Crystal, Space group, Case, Method, Remark, Result
clean Mo(110) surface, -, "one impact of a neutral 25 eV Ar atom, incident along the normal, on a line that passes 1.56 Å from Mo at the top and 1.68 Å from Mo at the top, slab at 0 K, depths below the host's highest atom, negative above it", r2SCAN molecular dynamics, "one trajectory, not a mean", instantaneous separation r between the projectile and its nearest neighbour at 49.7 fs 1.97 Å; instantaneous separation r between the projectile and its nearest neighbour at 118.2 fs 3.02 Å; instantaneous separation r between the projectile and its nearest neighbour at 139.9 fs 3.34 Å; instantaneous separation r between the projectile and its nearest neighbour at 160.2 fs 3.71 Å; instantaneous separation r between the projectile and its nearest neighbour at 199.8 fs 4.56 Å
gaseous GeF3(OH), -, name: trifluoro(hydroxy)germane, PBE0-D3(BJ)//ωB97X-D3(BJ), not checked against measurements, vertical IP 13.43 eV; IP_ad 12.46 eV; adiabatic electron affinity 1.12 eV; anion VDE 3.37 eV
"TiN(111), with a full layer of O in the places of the next N, and H on one O in three, carrying the product of O-H* + RuO4 → O* and (RuO4·H)*", -, "reaction RuO3(OH)* + H2 → (RuO3(OH)·H2)* (with its H-H bond parted), 0.93 nm² cell", rev-vdW-DF2//r2SCAN+rVV10, not checked against measurements; other bonds change too; the path was followed in a higher electronic state; the reference surface relaxed to a lower form, "transition-state level, with the zero of energy at the separated reactants 0.63 eV"
aqueous cleavage of the Si-N bond of Si(OH)2-NH in the ring Si(OH)2NH(SiH2NH) (a cluster model of silicon nitride) by F⁻, -, "3 further explicit waters, etchant at 1 mol/L, associative path", DLPNO-CCSD(T)/CBS//B3LYP-D4 plus ωB97M-V/SMD solvation, this method missed its lab check; the change with temperature is unreliable; ωB97M-V's Si-N barriers are far below those from measured etch rates, common logarithm of the transition-state theory (TST) rate per bond per second in 1 molar etchant at 80 °C 5.5
gaseous HfF4(PH3), -, name: tetrafluoro(phosphine)hafnium, ωB97M-V without VV10//ωB97X-D3(BJ), not checked against measurements, "α_iso (static, electronic) 9.40 Å³"
Ga in place of one Rh atom 4.3 Å below the Al/Rh-terminated RhAl(110) surface, -, -, rev-vdW-DF2, -, Ga height above the topmost atoms of the clean surface -4.22 Å; Δr(Ga) relative to the lattice site 0.11 Å; nearest-neighbor Ga–Al distance 2.66 Å; nearest-neighbor Ga–Rh distance 2.83 Å; atoms-in-molecules (AIM) charge of gallium -0.49 e; maximum atomic displacement d_max in the host 0.14 Å
a regular Zn-O bond near the interface of amorphous Al2O3 on amorphous InGaZn4O7, -, "0.2 Å into the amorphous Al2O3 from interface 1, total charge 0, reaction: among the atoms of Zn-O + HF, a step that breaks Zn-O, O-H, O-Al, Al-O, Al-O, Al-O, Al-O and F-H and forms Ga-O, O-Al, O-Al, O-Al, Al-O, Al-F, Al-O, Al-O, Al-O, Al-F, Al-O and O-H", RPBE, "one path at one site in one model; a more direct path may be much lower; an end point may not be fully relaxed; more than one step, with one saddle converged; not checked against measurements", energy at the top of the minimum-energy path relative to the unreacted neutral site and isolated HF 1.43 eV
isolated C⁰–Ta⁰ atom pair, -, "lowest electronic state found, relative to the separate atoms", scalar-relativistic PBE0, "not checked against measurements; lacks spin-orbit coupling, which matters here", V(r = 1.4 Å) -1.510 eV; V(r = 1.5 Å) -3.785 eV
quartz (silicon(IV) oxide), "P3_221, trigonal", "point defect F(i), charge -1", r²SCAN, such values missed their lab check, "initial-state O 1s BE shift vs. pristine bulk (one atom, 3.0 Å from defect center) -0.79 eV; initial-state O 1s BE shift vs. pristine bulk (one atom, 3.4 Å from defect center) -2.14 eV"
"CoCp(CO)2 adsorbed on Ir(111), with a quarter layer of O in fcc hollows (2×2)", -, "coverage 0.98 per nm², reacted: split into CoC6H5O (on Ir) and CO (on Ir), 1 Co-C bond opened", vdW-DF2, not checked against measurements; other products may be lower, reactive adsorption energy relative to the gas-phase molecule (negative = exothermic) -1.76 eV
HfO2, Pca21, "In on Hf's site, in its lowest form at each charge", r²SCAN, not checked against measurements, "relaxation volume in charge state -1 with the Fermi level at the valence band maximum 3.8 Å³; relaxation volume at charge -1, Fermi level at the bottom of the conduction band 2.1 Å³; change in formation energy per unit tensile biaxial strain in the (001) plane for charge state -1 with the Fermi level at the valence band maximum -60 meV/%; slope of defect formation energy vs. tensile strain, uniaxial stress along [100], charge -1, Fermi level at the valence band edge -2 meV/%"
Ge3Lu3Ru2, "Cmcm, orthorhombic", "r2SCAN structure, axes a < b < c", HSE06 + Boltzmann transport with a constant relaxation time, the same calculation in r2SCAN missed its lab check on Hall coefficients for a constant mean free path; so anisotropic that a polycrystal's value can lie far from the mean, ordinary Hall coefficient R0 at 295 K in a weak field parallel to a (negative for electron-like carriers) 7.90 ×10⁻¹⁰ m³/C; low-field Hall coefficient R0 for H ∥ b at T = 295 K 10.1 ×10⁻¹⁰ m³/C; low-field ordinary Hall coefficient RH at 295 K for B ∥ c 8.97 ×10⁻¹⁰ m³/C; direction-averaged ordinary low-field Hall coefficient RH at 295 K (negative for electrons) 9.00 ×10⁻¹⁰ m³/C
tetragonal (P42/nmc) ZrO2 co-doped with 12.5 at.% La and 12.5 at.% Ta (cation basis), -, "stress-free, one quasi-random Zr24La4Ta4O64 cell", r2SCAN+rVV10, "the tetragonal cell is distorted, and is tetragonal only on average", average QTAIM atomic charge of La 2.16 e; average QTAIM atomic charge of Zr 2.69 e; average QTAIM atomic charge of Ta 2.99 e; average QTAIM atomic charge of O -1.33 e
cation-codoped polar orthorhombic HfO2 containing Y (3.12% of cation sites) and Nb (3.12% of cation sites), -, "stress-free, one quasi-random Hf30YNbO64 cell, uniform polarization reversal with the polar and spacer layers swapping roles", PBEsol, not checked against measurements, E_reversed − E_initial (dopants fixed in place) 0.3 meV per formula unit; spontaneous polarization Ps (half the switched charge along c) 54.2 μC/cm²
Mo((CH3)3CNH2)((CH3)3CN)(NH) adsorbed on Mo/N-terminated β-Mo2N(001), -, -, RPBE//rev-vdW-DF2, the same calculation in rev-vdW-DF2 missed its lab check, "reaction energy to form it from solid molybdenum and gaseous CH4, NH3 and H2 6.92 eV"
"Ta(NH2)Cl3* → TaCl3* + NH2* on TaN(10-11) (ε phase, N-term.)", -, -, harmonic transition-state theory on optB88-vdW//rev-vdW-DF2, the same calculation in rev-vdW-DF2 missed its lab check on barriers, "log₁₀ of the forward rate constant kf (s⁻¹) at 200 °C 8.3; log₁₀ of the forward rate constant kf (s⁻¹) at 300 °C 9.1; log₁₀ of the forward rate constant kf (s⁻¹) at 400 °C 9.8; log10 of the reverse rate constant in s⁻¹ at 300 °C, per site at unit coverages 4.6"
4H-SiC, P63mc, "O on C's site next to a vacancy of Si, 4H polytype, charge 0, spin 1, on the hexagonal site of C and the quasi-cubic site of Si, about Cs symmetry, nucleus: O with 3 Si at 1.83 Å, part of the defect, 3.49 Å from the atom with the most spin", r2SCAN on HSE06 geometries, in a test radical the isotropic part was over 25% off the all-electron value, ¹⁷O Fermi contact term 0.94 MHz; ¹⁷O dipolar hyperfine coupling T (A∥ = a_iso + 2T) 0.15 MHz
bare W(110), -, "ordered monolayer of the carboxylic acid C9H18O2 (R-COOH → RCOO* + ½ H2, R = octyl), 3.54 molecules per nm², 1 per cell", rev-vdW-DF2, "this kind of calculation missed its lab check; such changes were mostly too negative; a carboxylate has bent over, and binds through its carbon too", WF shift vs. uncoated substrate -1.08 eV
gaseous MeNO2⁻, -, "doublet, anion of: nitromethane", ωB97X-D3(BJ), -, shortest C–H bond length 1.092 Å; maximum C–H bond length 1.103 Å; C–N separation 1.458 Å; internuclear distance of the N–O bond 1.299 Å
C_Se in free-standing monolayer penta-PdSe2, -, -, HSE06, a charge is only barely stable; such values missed their lab check, (-/0) level relative to the valence band maximum 2.19 eV; (-/0) level's depth below the conduction band minimum 0.02 eV; charge-state transition energy E(0/-1) on the absolute vacuum scale -3.79 eV
clean (001) surface of silicon with 2×1 periodicity, -, "neutral Bi atom on Si's site, 2.36 nm² cell", RPBE//r2SCAN+rVV10, r2SCAN+rVV10 missed its lab check, "energy change on moving the atom from the ninth layer to the top layer -2.20 eV; E_seg(9→2), negative = favourable -0.66 eV; segregation energy from layer 9 to layer 3 (between dimer rows), negative if favorable -0.49 eV; layer-9-to-layer-3 segregation energy, beneath-dimer-row position, negative values favour segregation -0.20 eV; E(layer 4, between dimer rows) − E(layer 9) -0.42 eV; fourth-layer segregation energy under a dimer row, referenced to the ninth layer, negative if favourable -0.24 eV"
monoclinic zirconium(IV) oxide, "P2_1/c, monoclinic", "point defect In(Zr), net spin 1 μB at charge 0 and 0 μB at charge -1", HISS, "the same atoms are lower as another defect; such barriers missed their lab check, and real ones can be far lower", "electron capture barrier Eb (classical, CCD, initial charge state q = 0) 1.83 eV"
a-InGaZnO4, -, "O atom (bonded to 2 In and 2 Zn; 3.27 Å from the defect) at an O vacancy (charge +2; the missing O was bonded to 2 In, 1 Ga and 1 Zn; nearest metals Ga at 2.1 Å, In at 2.4 Å, Zn at 2.6 Å, In at 2.8 Å and Zn at 3.2 Å)", LAK on r2SCAN geometries, such values missed their lab check; a learned potential made the glass; includes a lasting rearrangement of the glass, C_Q (e²qQ/h) of ¹⁷O 2.09 MHz
otherwise H-covered Si(001)-2×1, -, "band of the bend of SiH bonded to Cl and two Si (mixed with the wag of SiH2 bonded to two Si; the lower in wavenumber of 2 such; one mode per cell) at the reacting site before the step Cl* + H* → HCl(g) (with one atom from each of two neighbouring top atoms that aren't dimerised (SiH-Cl and SiH-H); each site atom also has an outer H), 2.4 nm² cell", PBEsol, not checked against measurements, IR intensity per cell with the field normal to the surface 0.0 km/mol
Mo_i in a-SiCN:H ([H] = 39 at.%), -, "charge +3, Fermi level at mid-gap, mean over cells' lowest sites", DD-PBE0 on r2SCAN geometries, not checked against measurements; the glass is a bond-switching model; the glass settled further in some cells, solution energy relative to a free Mo atom 1.80 eV
the gas-phase dissociative electron attachment e⁻ + SiH2I2 → SiHI2⁻ + H, -, -, CCSD(T)//ωB97X-D3(BJ), not checked against measurements, reaction threshold energy from thermochemistry at 0 K 0.89 eV
the gas-phase dissociation ScCl3(NCMe)⁺ → ScCl2(NCMe) + Cl⁺, -, NCMe: acetonitrile, ωB97M-V//ωB97X-D3(BJ), not checked against measurements, energy of dissociation at 0 K 8.23 eV
amorphous In-Ga-Zn oxide (In:Ga:Zn = 3:1:1), -, "In atom (bonded to 5 O; to 6 O without the defect; 2.49 Å from the defect) at an O vacancy (charge +2; the missing O was bonded to 4 In; nearest metals In at 2.3 Å, In at 2.4 Å, In at 2.5 Å, In at 2.6 Å and In at 3.6 Å)", r²SCAN, "such values missed their lab check, which had only other elements; a learned potential made the glass", QCC C_Q for In-115 235 MHz; quadrupole asymmetry parameter η 0.45
dissociation of adsorbed AlH(CH3)2Cl into AlH(CH3)2* and Cl* on Al-terminated Al3Ta(110), -, -, optB88-vdW//rev-vdW-DF2, the same calculation in rev-vdW-DF2 missed its lab check, forward activation barrier from the adsorbed reactant 0.57 eV
dipalladium silicide (Pd2Si), "P-62m, hexagonal", "vacancies created by randomly removing Si atoms, 12.2 per 100 lattice sites, or 37% of the Si sites, atoms at rest, averaged over directions", LDA + Kubo-Greenwood on PBEsol geometries, "not checked against measurements; part may come from the host's own distortion; the lattice partly rebuilt itself on relaxing; a cell changed shape, which a film might not allow", ρ0 92.1 μΩ cm; ρ_res/c (c = defect concentration) 7.6 μΩ cm per % of sites
amorphous In-Zn mixed oxide with a molar In-to-Zn ratio of 1:3, -, "O atom (bonded to 3 In and 1 Zn; 3.89 Å from the defect) at an O vacancy holding one H (charge +1; as H on metal; the missing O was bonded to 2 In and 2 Zn; nearest metals Zn at 1.8 Å, In at 2.2 Å, In at 2.4 Å, Zn at 2.6 Å and Zn at 3.0 Å)", HSE06 on r2SCAN geometries, "such values missed their lab check; a learned potential made the glass; the sign means little, as η is near 1", C_Q (e²qQ/h) of ¹⁷O -1.87 MHz
α-Al2O3, R-3c, "C on Al's site next to N on O's site, charge -2, C1 symmetry, atom: the defect's N, with 1 C and 3 Al as neighbours", r²SCAN, -, "largest wavenumber from the one-atom partial Hessian (rest of the lattice frozen) 1291 cm⁻¹; ν̃_E (intermediate-stiffness axis, all other atoms fixed) 556 cm⁻¹; Einstein-oscillator wavenumber ν̃_E for one atom vibrating along its axis of smallest force constant in an otherwise rigid lattice 412 cm⁻¹"